DFT results

Crystal	Case	Functional	Minimum Cd–O_phosphoryl distance [Å]	Longest Cd–O_phosphoryl bond length [Å]	min. Cd–water bond length [Å]	Cd–H2O bond length (max) [Å]
aqueous species Cd(C2H5O7P2)(H2O)4⁻	octahedral, singlet, ligand bound by 2 phosphoryl O, protonated at alcohol O and phosphoryl O; ligand, in any protonation state: 1-hydroxyethane-1,1-diphosphonate	B3LYP-D4/C-PCM with no outer waters	2.256	2.318	2.349	2.375